| Formula | Symmetry | Case | Functional | Remark | Result |
|---|---|---|---|---|---|
| otherwise clean GaSb(110) | - | reaction PH3(g) + Cl* → PH2* + HCl(g) (exchange with a surface group; the molecule's H atom bonds to the surface group's Cl atom, and the rest of the molecule stays on the surface) at a surface Ga atom, a neighbouring Sb bears H, 1.58 nm² cell | RPBE//r²SCAN+rVV10 | not checked against measurements; the saddle may be that of another motion | activation energy from the adsorbed state 1.04 eV; transition-state energy relative to the separated reactants 0.74 eV; reverse activation barrier measured from the adsorbed final state 0.02 eV; overall kinetic barrier for reaction and desorption (largest cumulative climb between any state and a later one) 1.05 eV |
| near-interface C_Si defect in Al2O3/4H-SiC(0001) | - | 0.6 Å into the 4H-SiC from interface 2, the C face, (000-1), of 4H-SiC against Al2O3, at a site bonded to 4 C, Fermi level at the VBM of 4H-SiC, against graphite and Si | DFT-HSE06 | one site in one model; includes a wider rearrangement of the stack; not checked against measurements | defect formation energy in charge state +2 0.85 eV; defect formation energy in charge state +1 2.40 eV; defect formation energy in charge state 0 4.14 eV; defect formation energy in charge state -1 5.54 eV |
| amorphous Al2O3 on amorphous InGaZnO4 | - | Ga atom (bonded to 3 O at 1.79 to 1.83 Å and 1 F at 1.91 Å; bonded to the added F; 0.4 Å into the amorphous InGaZnO4 from the interface) at an O vacancy with added F (charge +1; 0.9 Å into the amorphous Al2O3 from the interface) in a stack | HSE06 ΔSCF | atoms' shifts narrowly missed their lab check; one small model of the interface; includes a wider rearrangement of the stack; atoms move off their sites | change in the same atom's Ga 2p binding energy on introducing the defect 0.57 eV |
| clean TiN(100) surface | - | C atom (in CH3Al; bonded to 3 H and Al, and to Ti of the surface) of the adsorbed product of the step AlMe2* → AlMe* + Me* (earlier: AlMe3 monomer dissociates at its bond to Me), 0.86 nm⁻² coverage | RPBE ΔSCF on r²SCAN+rVV10 geometries | not checked against measurements; the program warned about the relaxation's electronic state; the product may have lower forms | C 1s CLS (reference: C bonded to 3 H and Al in TMAl gas, WF of the adsorbate-free surface added) -2.88 eV |
| the reaction Mo(PF3)* → Mo* + PF3* on Mo/N-terminated β-Mo2N(001) | - | - | harmonic transition-state theory on r²SCAN+rVV10//rev-vdW-DF2 | the same calculation in rev-vdW-DF2 missed its lab check on barriers; further bonds break past the saddle | log₁₀ of the forward rate constant kf (s⁻¹) at 200 °C 9.0; log₁₀ of the forward rate constant kf (s⁻¹) at 300 °C 9.8; log₁₀ of the forward rate constant kf (s⁻¹) at 400 °C 10.4; log10 of the reverse rate constant in s⁻¹ at 300 °C, per site at unit coverages 13.1 |
| thermal ALD of CoSi on Co/Si-terminated CoSi(100) from CoCp2, then SiH3CH3 | - | doses: 10 Pa for 2 s then 100 Pa for 10 s, with 5 s purges | a mean-field microkinetic model on optB88-vdW//rev-vdW-DF2 (worse than guessing on published processes) | this model missed its lab check; growth from the precursor alone may be false; the model has no sink for the precursor's carbon, so any that stays limits growth; no growth of CoSi, with solid C favoured; that may be false, as this functional puts deposition too far uphill | net growth per cycle (GPC) of Co at 100 °C 0.00 atoms/nm²; net growth per cycle (GPC) of Si at 100 °C 0.00 atoms/nm²; net growth per cycle (GPC) of Co at 200 °C 0.00 atoms/nm²; net growth per cycle (GPC) of Si at 200 °C 0.00 atoms/nm²; net growth per cycle (GPC) of Co at 300 °C 0.00 atoms/nm²; net growth per cycle (GPC) of Si at 300 °C 0.00 atoms/nm² |
| CH3CH(CH3)OH* → CH3C(CH3)OH* + H* on Ir(111) precovered with 2.9 CH2CHCH2/nm² | - | supercell area of 1.03 nm² | harmonic transition-state theory on r²SCAN+rVV10//rev-vdW-DF2 | the same calculation in rev-vdW-DF2 missed its lab check on clean surfaces' barriers; the layer rearranges into a higher form than its reference, and a lower one may exist; may be too fast, as any rise to the separated fragments isn't counted | log₁₀ of the forward rate constant kf (s⁻¹) at 200 °C 3.3; log₁₀ of the forward rate constant kf (s⁻¹) at 300 °C 5.0; log₁₀ of the forward rate constant kf (s⁻¹) at 400 °C 6.2; log10 of the unblocked reaction probability per gas-surface encounter at 300 °C (no blocking by the layer) -6.0 |
| 3C-SiC | F-43m, cubic | hydrogen interstitial, spin-polarized, total moment 1 μB at charge state 0 and 0 μB at charge state -1, not the lowest-energy structure but a metastable one at charge state 0 | DFT-r2SCAN | one charge is never the lowest (negative U); such values missed their lab check | relaxation energy in charge state 0, from the equilibrium geometry of charge state -1 0.45 eV; Huang-Rhys parameter for charge state 0, from the relaxed geometry of charge state -1 6.4; ħω_eff, charge state q = 0, along the 0/-1 configuration coordinate 64 meV; relaxation energy in charge state -1, from the equilibrium geometry of charge state 0 0.44 eV; Huang-Rhys parameter for charge state -1, from the relaxed geometry of charge state 0 6.2; ħω_eff, charge state q = -1, along the 0/-1 configuration coordinate 65 meV |
| Ga_Al near the Al2O3/GaN(0001) interface | - | 3.1 Å into the amorphous Al2O3 from interface 2, the N face, (000-1), of GaN against Al2O3, at a site bonded to 4 O, Fermi level at the VBM of GaN, against α-Ga and fcc Al | DFT-r2SCAN | one site in one model; not checked against measurements | defect formation energy in charge state 0 3.24 eV |
| W | Im-3m, cubic | lanthanum at a substitutional site | RPBE on r²SCAN geometries | not checked against measurements; may not be converged with the cell's size | heat of solution of La from bulk lanthanum 4.17 eV |
| the aqueous cleavage of the Si-H bond of SiH-H on an edge of a ten-atom cage cut from silicon and capped with H, as on a (100) face (a cluster model of silicon) by HF with H3O⁺ | - | 3 further explicit waters, etchant at 1 mol/L, its parts already together, direct path with no adduct | ωB97M-V/C-PCM//B3LYP-D4 | this method missed its lab check | ΔG of the reactant complex vs. separated reactants (25 °C) 42.8 kJ mol⁻¹; free energy barrier measured from the isolated reactants at 25 °C for forming Si–F and breaking Si–H with 3 H transfers 114.2 kJ mol⁻¹; ΔG of the product complex vs. separated reactants (25 °C) -37.2 kJ mol⁻¹ |
| Ge(001)-2x1:H | - | reaction Si2H6(g) + H* → Si2H5* + H2(g) (exchange with a surface group; the molecule's Si atom gives one of its own H atoms to the leaving group, and takes the surface's) at a surface Sn atom next to Ge, 2.56 nm² supercell | r²SCAN+rVV10 | - | ZPE(TS) − ZPE(adsorbed state) -0.12 eV; ΔZPE of the transition state relative to the separated reactants -0.08 eV; zero-point energy correction to the adsorption energy before reaction 0.04 eV; ZPE(separated products) − ZPE(separated reactants) -0.08 eV |